{"formula": "hydrogen-terminated Si(001)-2×1 surface with SB steps in the rebonded configuration", "case": "reaction GeH4(g) + H* → GeH3* + H2(g) (exchange with a surface group; the molecule's Ge atom gives one of its own H atoms to the leaving group, and takes the surface's) at a surface Si atom that is rebonded to a step, A = 4.73 nm² per surface cell", "xc": "RPBE//r²SCAN+rVV10", "remark": "not checked against measurements", "energy barrier measured from the adsorbed state [eV]": 1.99, "TS energy vs. separated reactants [eV]": 2.12, "reverse reaction barrier relative to the adsorbed product state [eV]": 2.23, "overall kinetic barrier for reaction and desorption (largest cumulative climb between any state and a later one) [eV]": 2.12}
{"formula": "reaction cyclo[CCCHCHCH]* → CCHCHCHC* on Si/Ti-terminated C54-TiSi2(131) (axes a < b < c)", "xc": "RPBE//rev-vdW-DF2", "reaction barrier measured from the adsorbed reactant [eV]": 1.60}
{"formula": "Si2N2O", "sg": "Cmc21", "case": "Cu migration by the interstitial mechanism, path: the lowest for long-range travel along one line, charge +1", "xc": "DD-r²SCAN", "remark": "not checked against measurements", "minimum eigenvalue of ΔP_ij = P_ij(saddle) − ⟨P_ij(ground state)⟩, averaged over orientations, P being the elastic dipole tensor (positive for expansion) [eV]": 3.6, "intermediate principal value of the saddle-point elastic dipole tensor relative to the orientation-averaged ground state (positive = expansive) [eV]": 4.4, "largest eigenvalue of ΔP_ij = P_ij(saddle) − ⟨P_ij(ground state)⟩ averaged over orientations (positive for lattice expansion) [eV]": 9.0}
{"formula": "alpha-quartz SiO2", "case": "(As_Si–C_O) defect complex, charge 0, spin 1/2, about C1 symmetry, nucleus: O with 2 Si at 1.60 to 1.61 Å, 2.87 Å from the atom with the most spin", "xc": "PBEsol on HSE06 geometries", "¹⁷O A_iso [MHz]": -3.22, "A_dip(¹⁷O) (A∥ = A_iso + 2A_dip) [MHz]": -3.68, "eQV_zz/h at the ¹⁷O nucleus [MHz]": -4.52, "∫(ρ↑ − ρ↓) dV over the atom's Voronoi cell [electrons]": 0.023}